DFT results

We ran r²SCAN+rVV10 on a substitutional Na impurity at the Ge site in Ge$_{4}$SeS$_{3}$ (No. 2) (an ordered alloy, on the 2i site with 3 S neighbours at a mean 2.44 Å) and found that its Bader charge of the Na atom (defect charge -1) is 0.86 e.